- Ru(0001) (clean) vs. a-SiO2 (4.1 OH nm⁻²), initial uptake of bis(cyclopentadienyl)ruthenium with no inhibitor, precursor gas at 10 Pa: transition-state theory on rev-vdW-DF2//r2SCAN+rVV10 (no better than guessing on published processes) (remark: this method missed its lab check on sticking probabilities; first steps on ideal surfaces, not a film's selectivity; one patch of a glass that a learned potential made; the slab has a lower form; this approach missed its lab check on selectivity; uptake on Ru(0001) may be too high) log10 of the uptake selectivity for Ru(0001) over SiO2 (ratio of rates) at 150 °C 18.1, log10 of the uptake selectivity for Ru(0001) over SiO2 (ratio of rates) at 250 °C 14.6, log10 of the uptake selectivity for Ru(0001) over SiO2 (ratio of rates) at 350 °C 12.2